tetragonal ordered CdTe0.5Se0.5 (P-4m2, #115), (001) biaxial strain, ε = -4.5% by bond-order (force field) → strain energy 21.46 meV/atom, avg. in-plane stress (+ = tension) -2.645 GPa
In3Ga2AlP6 (Cm) by LDA → average electron effective mass 0.10 m_0
HfMoSe2Te2, sheet by WC (remark: doubtful: it includes the strain energy of another functional's geometry) → E_form -0.58 eV/atom
monoclinic PtZrS4 (P2/m, #10), (100) biaxial strain, ε = +1.5% by LDA → calculated VBM–CBM gap 0.53 eV
trigonal ordered Hg0.25Mg0.75S0.5Se0.5 (P3m1, #156) by MACE-MPA-0 (machine-learned potential) → cell volume per atom 26.2 Å³/atom
1T-hafnium disulphide (P-3m1, #164) by LDA → calculated minimum direct band gap 1.573 eV
19H-silicon carbide (P3m1, #156), (10-10) biaxial strain, ε = +1% by non-SCC DFTB (tight binding) → strain energy 3.135 meV/atom, avg. in-plane stress (+ = tension) 4.580 GPa
Ag3PO4 (C2/c) by HSE06@PBE → calculated VBM–CBM gap 1.63 eV
rhombohedral LiGaTe2 (lithium gallium telluride) (R3m, #160) by rev-vdW-DF2 → cell volume per atom 25.3 Å³/atom
orthorhombic NaOH (sodium hydroxide) (Pbcm, #57) by PBEsol+D3 → ΔE relative to Cmcm -18.79 meV/atom
monoclinic ordered Sn0.0625Si0.25Ge0.6875 (Pm, #6), (010) biaxial strain, ε = +1% by MACE-MPA-0 (machine-learned potential) → strain energy 2.132 meV/atom, avg. in-plane stress (+ = tension) 1.446 GPa
rhombohedral Zn3Cd3MgSe7 (R3m, #160), (0001) biaxial strain, ε = +3% by PBEsol → average electron effective mass 0.08 m_0
monoclinic ordered GeS0.25Se0.5Te0.25 (Pm, #6) by rev-vdW-DF2 → cell volume per atom 24.1 Å³/atom
rhombohedral Ni2CoTeO6 (R3, #146), +3% biaxial strain parallel to (0001), zero out-of-plane strain by PBE → average nearest-neighbor distance ⟨dNN⟩ 2.046 Å, distance from tellurium to the closest atom in its first coordination shell 2.036 Å, longest Te–neighbour distance in the first coordination sphere 2.047 Å
trigonal AlNbC2 (P3m1, #156), at the lattice parameters of NbSiC2 by PBEsol+SOC → calculated minimum direct band gap 0.537 eV
rhombohedral ZnCd5Se6 (R3, #146) by WC → cell volume per atom 27.4 Å³/atom